Simulation summary

| Crystal | Symmetry | Method | CIE L* | CIELAB a* | b* | C* value in CIELAB color space |
|---|---|---|---|---|---|---|
| ZrFe2SiP | I4mm | DFT-r2SCAN | 70 | 2 | 2 | 3 |
| La2BiTe | R-3m | r2SCAN+rVV10 | 63 | -1 | -4 | 4 |
| Lu2Ni3Si5 | Ibam | DFT-r2SCAN | 75 | 1 | 0.00 | 1 |
| Ba3ZnIn | Cmcm | r2SCAN+rVV10 | 82 | -6 | 1 | 6 |
| Ca2Pt3AuGe4 | P-4m2 | DFT-r2SCAN | 82 | 0.00 | 11 | 11 |
| CaAu4Al2 | I4/mmm | DFT-r2SCAN | 85 | 0.00 | 6 | 6 |
| U2Ga3Al | P63/mmc | DFT-r2SCAN | 81 | -2 | 4 | 4 |
| Nb2V3Pt | P63/mmc | DFT-r2SCAN | 82 | -1 | 2 | 3 |
| Zr6MoTe2 | P-62m | DFT-r2SCAN | 78 | 2 | 2 | 3 |
| CoNiAl2 | P4/mmm | DFT-r2SCAN | 70 | 3 | 1 | 3 |
| CaAu2Ga6 | P4/mmm | DFT-r2SCAN | 92 | 0.00 | 1 | 1 |
| Nb5AlSn2 | I4/mcm | DFT-r2SCAN | 78 | -1 | 2 | 2 |